First-principles data

At the PBE+D3(BJ) level, S1 Se1 Ta1 (P3m1) (remark: doubtful) shows a DOS within ~0.4 eV of E_F of 0.636 states/eV per atom.
At the DFT-PBEsol level, lead replacing titanium (PbTi) in a sheet of TiBr3 (titanium(III) bromide) (1 of 8 replaced) shows a work function Φ of 5.06 eV.
According to LAK, K2AgTaS4 (Fddd) has a computed smallest direct gap of 2.871 eV.
According to MACE-MPA-0+D3(BJ) (machine-learned potential), ordered TiCoSb0.75As0.25 (P-43m) has an atomic volume of 16.0 Å³ per atom.